Simulation summary

CO₂* → CO* + O* on Ir(211) precovered with 5.5 O/nm², lateral cell area: 1.09 nm² by r2SCAN+rVV10//rev-vdW-DF2 (remark: the same calculation in rev-vdW-DF2 missed its lab check on clean surfaces' barriers; it binds differently on the clean surface) => ΔΔE_TS (covered − clean, each vs. gas phase) 0.75 eV